Formula; Case; Method; Remark; Result
Si-on-Hf substitutional defect near the amorphous HfO2/amorphous SiO2 heterointerface; 7-coordinated site (all O) in amorphous HfO2, 0.3 Å away from interface 2; HSE06 hybrid DFT; "one site in one model; a metastable level; the glass itself may hold the carrier; not converged with the cell's size; this method missed its lab check"; "0/-1 CTL referenced to the VBM of amorphous SiO2 5.79 eV; energy from the 0/-1 transition level up to the amorphous SiO2 CBM 1.69 eV; -1/-2 CTL referenced to the VBM of amorphous HfO2 4.60 eV; energy from the -1/-2 transition level up to the amorphous HfO2 CBM 0.95 eV; -1/-2 CTL referenced to the VBM of amorphous SiO2 5.07 eV; energy from the -1/-2 transition level up to the amorphous SiO2 CBM 2.40 eV"
interstitial C near the interface of SiO2 on 4H-SiC(1-100); 5.1 Å into the amorphous SiO2 from interface 2, bonded to 1 O + 1 Si at charge +2, bonded to 1 O + 2 Si at charge -2; HSE06 hybrid DFT; "one site in one model; one charge is only metastable; includes a wider rearrangement of the stack; its depth differs with its charge; this method missed its lab check"; "-1/-2 CTL referenced to the VBM of amorphous SiO2 6.98 eV; energy from the -1/-2 transition level up to the amorphous SiO2 CBM 0.50 eV"